[r2SCAN meta-GGA] Mg5Ba [F-43m, No. 216]: N(E_F) = 0.63 per eV per atom
[r²SCAN+rVV10] BaGaBi [P63mc]: N(E_F) = 0.080 per eV per atom
[r2SCAN meta-GGA] Sc2SiAs [Cmcm]: N(E_F) = 0.30 per eV per atom
[r2SCAN meta-GGA] Ga5Zn6Mg3 [Pmmn, No. 59]: N(E_F) = 0.21 per eV per atom
[r2SCAN meta-GGA] Y15CaO24 [C2, No. 5]: N(E_F) = 0.35 per eV per atom
[r²SCAN+rVV10] Mn2Te2Se [R-3m, No. 166]: N(E_F) = 0.28 per eV per atom
[r2SCAN meta-GGA] Ti4Mn3Ga [P4/mmm]: N(E_F) = 0.49 per eV per atom
[r2SCAN meta-GGA] NiMgP [P-62m, No. 189]: N(E_F) = 0.47 per eV per atom
[r2SCAN meta-GGA] Y4ZrRh3 [I4/mcm]: N(E_F) = 0.87 per eV per atom
[r2SCAN meta-GGA] Au11NiBa [C2/m, No. 12]: N(E_F) = 0.32 per eV per atom
[r2SCAN meta-GGA] Pt2LaSbAs [P4/nmm, No. 129]: N(E_F) = 0.28 per eV per atom
[r2SCAN meta-GGA] ZrNi4Au [F-43m]: N(E_F) = 0.46 per eV per atom
[r2SCAN meta-GGA] Al2Zn2Au4Sr3 [P-3m1, No. 164]: N(E_F) = 0.52 per eV per atom
[r2SCAN meta-GGA] MgPt2Ga [I4/mmm]: N(E_F) = 0.20 per eV per atom
[r2SCAN meta-GGA] Li2La2Rh4B [I4/mmm]: N(E_F) = 0.21 per eV per atom
[r²SCAN+rVV10] La5SbSe4 [I4/mmm]: N(E_F) = 0.53 per eV per atom